Computed values

[one-shot HSE06 on r²SCAN+rVV10 orbitals and geometries] a free-standing (-111) film of 6 cation layers cut from monoclinic (P21/c) ZrO2, 2×1 cell, bare, doped with 1 Si for Zr per 89 Å² cell, dopants in the second cation layer (remark: not checked against measurements): energy to dissolve Si, consuming low cristobalite and producing monoclinic ZrO2 = 2.132 eV per Si
[PBEsol on r²SCAN+rVV10 geometries] slab model of the orthorhombic Pca21 Hf0.5Zr0.5O2 (010) surface (free-standing, 6 cation layers), polar axis c, Hf and Zr in alternate planes, 2×1 cell, bare, doped with 1 Si for Hf per 53 Å² cell, dopants in the second cation layer (remark: not checked against measurements): energy to dissolve Si, consuming low cristobalite and producing monoclinic HfO2 = -0.155 eV per Si, change in E_vac(dopant side) − E_vac(far side) due to doping = 0.12 eV